PrHo3S6 (P2_1/m, #11), point defect N_S, Wyckoff 2e, x = 0.39, y = 0.25, z = 0.56 by HSE06 (remark: further charges may be stable; 4f levels left out) => (-/0) CTL above the VBM 0.06 eV, (-/0) CTL below the CBM 1.73 eV
CaAl2Si2-type BaMg2As2 (P-3m1, #164), point defect C_As by r2SCAN+rVV10 with HSE06 band edges => photoluminescence linewidth at 300 K for recombination of a conduction-band electron with the defect in charge state 0 0.34 eV
hexagonal La2O3 (P-3m1, #164), F_O–Ge_La pair by HSE06 (remark: the host may rearrange around F_O–Ge_La(-2)) => metastable (2-/-) CTL above the VBM 4.05 eV, metastable (2-/-) CTL below the CBM 1.26 eV, metastable (3-/2-) CTL above the VBM 4.70 eV, metastable (3-/2-) CTL below the CBM 0.61 eV
BaAgSb (P6_3/mmc, #194), point defect C_Sb, under the most favorable growth conditions for the defect by r2SCAN+rVV10 with HSE06 band edges => defect formation energy of the +1 charge state for EF at the valence band edge 4.46 eV, defect formation energy of the 0 charge state for EF at the valence band edge 3.82 eV, defect formation energy of the -1 charge state for EF at the valence band edge 3.83 eV